an O vacancy with added F near the interface of amorphous Al2O3 on amorphous InGaZn4O7, 2.2 Å into the amorphous InGaZn4O7 from interface 1 by r2SCAN meta-GGA (remark: one site in one model; a lower structure may be missing; not checked against measurements) => EB, positive when bound, relative to interstitial F 7.0 Å deep in amorphous InGaZn₄O₇, EF = E_VBM of amorphous InGaZn₄O₇ 2.09 eV, binding energy versus interstitial F 7.0 Å into amorphous InGaZn₄O₇, positive if bound, EF at the center of the a-InGaZn₄O₇ band gap 2.09 eV